Q: What does r²SCAN shifted to the HSE06 gap with spin–orbit coupling give for C2H5IN6PbS in #14?
A: The onset of direct absorption at 1 per μm is 3.52 eV, the calculated onset above band gap is 0.04 eV, the onset of direct absorption at 10 per μm is 3.66 eV, the direct absorption at 589 nm is 0.00 per μm and the efficiency of an ideal solar cell 0.5 μm thick by direct absorption is 1.1 %.

Q: What does r²SCAN+rVV10 shifted to the HSE06 gap give for RbInPaCl6 in #163?
A: The onset of direct absorption at 1 per μm is 4.59 eV, the calculated onset above band gap is 1.32 eV, the onset of direct absorption at 10 per μm is 5.27 eV, the direct absorption at 589 nm is 0.00 per μm and the efficiency of an ideal solar cell 0.5 μm thick by direct absorption is 0.2 %.

Q: What does r²SCAN+rVV10 shifted to the HSE06 gap give for Li2B2O4(OH)4 in P21/c?
A: The onset of direct absorption at 1 per μm is 6.19 eV, the calculated onset above band gap is 0.09 eV, the onset of direct absorption at 10 per μm is 7.99 eV, the direct absorption at 589 nm is 0.00 per μm and the efficiency of an ideal solar cell 0.5 μm thick by direct absorption is 0.0 %.

Task: estimate the r²SCAN+U shifted to the HSE06 gap result for CaLa2CoO6 in #2.
Answer: onset of direct absorption at 1 per μm 3.20 eV, calculated onset above band gap 0.09 eV, onset of direct absorption at 10 per μm 3.55 eV, direct absorption at 589 nm 0.00 per μm and efficiency of an ideal solar cell 0.5 μm thick by direct absorption 2.8 %

Q: What does r²SCAN+rVV10 shifted to the HSE06 gap give for LiAcCl4 in I41/a?
A: The onset of direct absorption at 1 per μm is 6.96 eV, the calculated onset above band gap is 0.07 eV, the onset of direct absorption at 10 per μm is 7.01 eV, the direct absorption at 589 nm is 0.00 per μm and the efficiency of an ideal solar cell 0.5 μm thick by direct absorption is 0.0 %.

Q: What does r²SCAN+U shifted to the HSE06 gap give for Mg30NiMnO32 in #123?
A: The onset of direct absorption at 1 per μm is 4.22 eV, the calculated onset above band gap is 0.01 eV, the onset of direct absorption at 10 per μm is 4.27 eV, the direct absorption at 589 nm is 0.00 per μm and the efficiency of an ideal solar cell 0.5 μm thick by direct absorption is 0.0 %.

Q: What does r²SCAN shifted to the HSE06 gap give for Y2SnF8 in C2/m?
A: The onset of direct absorption at 1 per μm is 6.14 eV, the calculated onset above band gap is 0.03 eV, the onset of direct absorption at 10 per μm is 6.30 eV, the direct absorption at 589 nm is 0.00 per μm and the efficiency of an ideal solar cell 0.5 μm thick by direct absorption is 0.0 %.

Q: What does r²SCAN shifted to the HSE06 gap give for KAgGeF6 in P312?
A: The onset of direct absorption at 1 per μm is 6.41 eV, the calculated onset above band gap is 1.46 eV, the onset of direct absorption at 10 per μm is 8.43 eV, the direct absorption at 589 nm is 0.00 per μm and the efficiency of an ideal solar cell 0.5 μm thick by direct absorption is 0.0 %.

Q: What does r²SCAN shifted to the HSE06 gap give for Li2PrIrH8 in #164 (remark: 4f levels left out)?
A: The onset of direct absorption at 1 per μm is 2.91 eV, the calculated onset above band gap is 0.34 eV, the onset of direct absorption at 10 per μm is 2.91 eV, the direct absorption at 589 nm is 0.00 per μm and the efficiency of an ideal solar cell 0.5 μm thick by direct absorption is 4.9 %.

Q: What does r²SCAN+rVV10 shifted to the HSE06 gap give for C14H11ClN2O in #2?
A: The onset of direct absorption at 1 per μm is 4.04 eV, the calculated onset above band gap is 0.02 eV, the onset of direct absorption at 10 per μm is 4.06 eV, the direct absorption at 589 nm is 0.00 per μm and the efficiency of an ideal solar cell 0.5 μm thick by direct absorption is 0.0 %.

Task: estimate the r²SCAN shifted to the HSE06 gap result for RbCO2N5 in #9.
Answer: onset of direct absorption at 1 per μm 4.27 eV, calculated onset above band gap 0.00 eV, onset of direct absorption at 10 per μm 4.30 eV, direct absorption at 589 nm 0.00 per μm and efficiency of an ideal solar cell 0.5 μm thick by direct absorption 0.0 %

Q: What does r²SCAN+rVV10 shifted to the HSE06 gap give for Rb2CoS2 in #72?
A: The onset of direct absorption at 1 per μm is 3.75 eV, the calculated onset above band gap is 0.01 eV, the onset of direct absorption at 10 per μm is 3.75 eV, the direct absorption at 589 nm is 0.00 per μm and the efficiency of an ideal solar cell 0.5 μm thick by direct absorption is 0.4 %.

Task: estimate the r²SCAN shifted to the HSE06 gap result for Li3TaO4 in I4/mmm.
Answer: onset of direct absorption at 1 per μm 5.16 eV, calculated onset above band gap 2.08 eV, onset of direct absorption at 10 per μm 5.23 eV, direct absorption at 589 nm 0.00 per μm and efficiency of an ideal solar cell 0.5 μm thick by direct absorption 0.0 %

Q: What does r²SCAN+rVV10 shifted to the HSE06 gap give for Rb3Pm2SmS6 in #12 (remark: 4f levels left out)?
A: The onset of direct absorption at 1 per μm is 3.63 eV, the calculated onset above band gap is 0.50 eV, the onset of direct absorption at 10 per μm is 3.73 eV, the direct absorption at 589 nm is 0.00 per μm and the efficiency of an ideal solar cell 0.5 μm thick by direct absorption is 0.7 %.

Q: What does r²SCAN+U shifted to the HSE06 gap give for SrMg30CoO32 in P4/mmm?
A: The onset of direct absorption at 1 per μm is 6.08 eV, the calculated onset above band gap is 1.61 eV, the onset of direct absorption at 10 per μm is 6.90 eV, the direct absorption at 589 nm is 0.00 per μm and the efficiency of an ideal solar cell 0.5 μm thick by direct absorption is 0.0 %.

Task: estimate the r²SCAN+rVV10 shifted to the HSE06 gap result for C2H10N2Nd2O16S4 in P-1 (remark: 4f levels left out).
Answer: onset of direct absorption at 1 per μm 7.81 eV, calculated onset above band gap 0.15 eV, onset of direct absorption at 10 per μm 7.94 eV, direct absorption at 589 nm 0.00 per μm and efficiency of an ideal solar cell 0.5 μm thick by direct absorption 0.0 %

Task: estimate the r²SCAN+U shifted to the HSE06 gap result for AcCoSeO6 in #149.
Answer: onset of direct absorption at 1 per μm 4.49 eV, calculated onset above band gap 0.31 eV, onset of direct absorption at 10 per μm 4.76 eV, direct absorption at 589 nm 0.00 per μm and efficiency of an ideal solar cell 0.5 μm thick by direct absorption 0.0 %

Task: estimate the r²SCAN+rVV10 shifted to the HSE06 gap result for C20H26N4O6 in #2.
Answer: onset of direct absorption at 1 per μm 4.57 eV, calculated onset above band gap 0.25 eV, onset of direct absorption at 10 per μm 5.65 eV, direct absorption at 589 nm 0.00 per μm and efficiency of an ideal solar cell 0.5 μm thick by direct absorption 0.0 %

Task: estimate the r²SCAN+U shifted to the HSE06 gap result for CoGa(BO3)2 in R-3.
Answer: onset of direct absorption at 1 per μm 4.31 eV, calculated onset above band gap 0.07 eV, onset of direct absorption at 10 per μm 4.51 eV, direct absorption at 589 nm 0.00 per μm and efficiency of an ideal solar cell 0.5 μm thick by direct absorption 0.0 %

Task: estimate the r²SCAN+rVV10 shifted to the HSE06 gap result for AuGaI3Br in #1.
Answer: onset of direct absorption at 1 per μm 3.44 eV, calculated onset above band gap 0.41 eV, onset of direct absorption at 10 per μm 3.96 eV, direct absorption at 589 nm 0.00 per μm and efficiency of an ideal solar cell 0.5 μm thick by direct absorption 1.5 %

Task: estimate the r²SCAN shifted to the HSE06 gap result for TlBa2YF8 in #119.
Answer: onset of direct absorption at 1 per μm 6.01 eV, calculated onset above band gap 0.19 eV, onset of direct absorption at 10 per μm 6.01 eV, direct absorption at 589 nm 0.00 per μm and efficiency of an ideal solar cell 0.5 μm thick by direct absorption 0.0 %

Task: estimate the r²SCAN shifted to the HSE06 gap result for Zn2Ti3O8 in R-3m.
Answer: onset of direct absorption at 1 per μm 3.82 eV, calculated onset above band gap 0.22 eV, onset of direct absorption at 10 per μm 4.28 eV, direct absorption at 589 nm 0.00 per μm and efficiency of an ideal solar cell 0.5 μm thick by direct absorption 0.2 %

Q: What does r²SCAN shifted to the HSE06 gap give for SrCaSiO4 in P21/m?
A: The onset of direct absorption at 1 per μm is 6.46 eV, the calculated onset above band gap is 0.13 eV, the onset of direct absorption at 10 per μm is 7.60 eV, the direct absorption at 589 nm is 0.00 per μm and the efficiency of an ideal solar cell 0.5 μm thick by direct absorption is 0.0 %.

Task: estimate the r²SCAN+rVV10 shifted to the HSE06 gap result for KCu2InCl6 in #148.
Answer: onset of direct absorption at 1 per μm 3.03 eV, calculated onset above band gap 0.10 eV, onset of direct absorption at 10 per μm 3.49 eV, direct absorption at 589 nm 0.00 per μm and efficiency of an ideal solar cell 0.5 μm thick by direct absorption 4.2 %